Simulation summary

rev-vdW-DF2//r²SCAN+rVV10 gives the reaction AlI2* + F* + SiI4(g) → AlI3* + SiFI3(g) at a top Al atom (originally bonded to 3 F and 3 O) on fluorinated α-Al2O3(0001), with 10.2 F per nm² (in a rebuilt form of the surface, 1.37 nm² cell) (remark: not checked against measurements; a state may be metastable; the starting site has a lower form; the surface has many rebuilt forms, and lower ones may exist) a ligand uptake energy (negative = exothermic) of 0.90 eV.

r²SCAN+rVV10 predicts that the reaction Hf(acnac)2* + Hacnac(g) → Hf(acnac)3* + H* (on O) (acnac = 4-iminopent-2-en-2-olate) at a top Hf atom (originally bonded to 5 O) on bare amorphous HfO2 surface (A = 1.19 nm² per surface cell) (remark: not checked against measurements; a state may be metastable; crowded by its periodic images; one patch of a glass that a learned potential made) has a ligand uptake energy (negative = exothermic) of -1.37 eV.

HSE06-D3(BJ)//r²SCAN+rVV10 predicts that the reaction Al* + F* + Ga(NMe2)3(g) → Al(NMe2)* + GaF(NMe2)2(g) at a top Al atom (originally bonded to 5 F) on (11-20) surface of α-AlF3 (A = 1.39 nm² per surface cell) (remark: not checked against measurements) has a ligand uptake energy (negative = exothermic) of -0.05 eV.